* Pca2_1 ZrO2 (101) slab in vacuum (4 cation layers), 1 O²⁻ relocated to the positive face from the negative face for every 74 Å², 1 by 2 surface cell, polar direction parallel to c: HSE06 on r2SCAN+rVV10 geometries (remark: this method missed its lab check; it may have no barrier to the lower form; only metastable; the k-mesh can miss a band edge) IP (bulk VBM, P⁺ surface) 7.54 eV, ionization energy from the bulk VBM at the negative polar surface 7.60 eV
* Pca2_1 HfO2 (101) slab in vacuum (8 cation layers), P along c, adsorption of 1 OH⁻ on the P+ surface and 1 H⁺ on the P− surface per 36 Å²: one-shot HSE06 on r2SCAN+rVV10 orbitals and geometries (remark: this method missed its lab check; sensitive to the arrangement of H; the k-mesh can miss a band edge) IP (bulk VBM, P⁺ surface) 7.12 eV, ionization energy from the bulk VBM at the negative polar surface 6.92 eV
* Pca2_1 Hf0.5Zr0.5O2 (001) slab in vacuum (6 cation layers), slab with 2 HCl taken up per side in a 26 Å² cell, c as the polar axis, Hf planes alternating with Zr planes, positive/negative faces defined as cut: one-shot HSE06 on r2SCAN+rVV10 orbitals and geometries (remark: not checked against measurements; the film left that phase as it relaxed, and what it became depends on the search; sensitive to the arrangement of H; the k-mesh can miss a band edge) ionization energy at the positive polar face 8.63 eV, E_vac − E_VBM at the negative polar surface 8.63 eV, electron affinity χ of the positively poled surface 3.59 eV, electron affinity (EA) on the face with negative polarisation charge 3.59 eV, theoretical Eg (counting any surface states) 5.04 eV